[DFT (r2SCAN)] scandium germanide (Sc2Ge) [#129], Bi_{Ge} defect, 1 out of 8: lattice constant a = 4.097 Å, lattice constant c = 7.536 Å, mean distance from the doped site to its 9 nearest neighbours = 3.029 Å, change in volume per atom = 2.231 %
[HISS] Ag2SiSeTe2 [#36], (010) face, thickness t = 11.1 Å: theoretical band gap = 1.92 eV
[DFT (PBEsol)] molybdenum nickel silicide (MoNi2Si3) [#160], (11-20) face, thickness t = 7.5 Å: surface energy = 2.02 J/m²
[hybrid DFT (HSE06)] intermetallic Ba2Pd4AuSn3 [#115], Va_{Sn}^{0} defect (4-fold site), 40-atom cell, μi = μi(pure element) (remark: doubtful: it includes the strain energy of another functional's geometry): formation energy = 1.37 eV
[r2SCAN+D3(BJ)-ATM] intermetallic ScZrZn2 [#63]: volume = 18.1 Å³ per atom
[hybrid DFT (HSE06)] M-type LuTaO4 [#15], As_{Ta} defect, 1 out of 4 (remark: doubtful: it includes the strain energy of another functional's geometry): substitution energy = 5.75 eV
[DFT (LDA)] USbS [#129], (100) face, thickness t = 6.0 Å: work function = 4.10 eV
[optB88-vdW] scandium telluride (ScTe) [#194], Sb_{Sc} defect, 1 out of 16: density of states within about 0.4 eV of the Fermi level = 0.731 states/eV per atom
[optPBE-vdW] CuZn3Ga [Cmcm], (010) surface, 5.7 Å film (remark: doubtful): density of states within about 0.2 eV of the Fermi level = 0.284 states/eV per atom
[DFT (PBEsol)] intermetallic Ca2Pt2GaSn3 [#8], (010) face, thickness t = 4.4 Å: mean distance to the nearest neighbour = 2.698 Å, distance between the film's outermost nuclei = 2.723 Å, shortest distance between two atoms = 2.515 Å
[hybrid DFT (HSE06)] intermetallic HfTiW14 [#65], Va_{W}^{0} defect (site 2 of 6), 32-atom supercell: density of states within about 0.4 eV of the Fermi level = 0.473 states/eV per atom
[DFT (LDA)] RbICl [#2], (100) face, thickness t = 4.6 Å: ionization potential = 5.63 eV
[PBEsol+D3(BJ)] RbMg4Sb3 [P4/mmm], neutral Sb vacancy (8-fold site), 32-atom cell, from the pure elements: formation energy = 3.11 eV
[DFT (PBEsol)] intermetallic WCo2Ni, (100)-oriented slab, ~9 Å thick ({110} of the parent tetragonal lattice): work function = 4.91 eV
[rev-vdW-DF2] In5P3Sb2 [#5], Va_{In}^{0} defect (site 3 of 3), 40-atom supercell: theoretical gap between filled and empty levels = 0.000 eV
[hybrid DFT (HSE06)] niobium chromium silicide (NbCrSi) [#189], (10-10) face, thickness t = 11.4 Å: theoretical band gap = 0.00 eV